Simulation summary

With rev-vdW-DF2, we obtain for ZrHfBr$_{4}$Cl$_{2}$ (space group C2/m) a formation energy of -1.71 eV atom⁻¹. Calculations on Fe3Pt6NiAg2 (space group C2/m) with MACE-MPA-0 (machine-learned potential) yield a formation energy of -0.07 eV atom⁻¹. Calculations on Cd2P3I (space group C2/c) with PET-OMAD-S+D3(BJ) (machine-learned potential) yield a formation energy of -0.30 eV atom⁻¹. With DFT-PBE, we obtain for Ga$_{2}$Sc$_{3}$InN$_{6}$ (space group Cm) (remark: doubtful: it includes the strain energy of another functional's geometry) a formation energy of -0.82 eV atom⁻¹.